Crystal	System	Theory	Remark	Result
Cl-terminated Si(100)-(2×1) (one Cl per dimer atom)	etch step (*Si)2(*SiCl)SiCl + Br2(g) → (*Si)2SiBrCl + *SiBrCl (Br2 breaking the Si-Si dimer bond), 1.18 nm² supercell	rev-vdW-DF2//r2SCAN+rVV10	r2SCAN+rVV10 missed its lab check on barriers; a ligand bridges two atoms, which the equation doesn't show; a lower path may exist	Ea (reverse) 0.97 eV
SiO₂(101) surface (α-cristobalite) bearing 4.9 OH/nm² as single silanols	reaction O-Hf(NEtMe)3* + MeNH2 → O-Hf(NHMe)(NEtMe)2* + HNEtMe (co-reactant's ligand exchange; following O-H* + Hf(NEtMe)4 → O-Hf(NEtMe)3* + HNEtMe; the grafted Hf is bonded to one O and one OH of the surface), surface cell area 1.63 nm²	r2SCAN+rVV10	this method missed its lab check on barriers; a barrierless path may exist; a lower path may exist; other bonds change too	Ea,rev (from adsorbed products) 0.97 eV
2×1-reconstructed Si(001) with rebonded SB steps and no spectator adsorbates	reaction CH3* + H* → CH4(g) (recombinative desorption) at the two atoms of the upper terrace's last dimer (Ge-CH3 and Ge-H), surface cell area 4.73 nm²	RPBE//r2SCAN+rVV10	r2SCAN+rVV10 missed its lab check on barriers; a higher saddle may lie on the way; a structure isn't fully relaxed; other bonds change too; the steps were kept buckled, though a level form with spins is lower in some methods; the surface rearranged as it relaxed	Ea,rev (from adsorbed products) 1.63 eV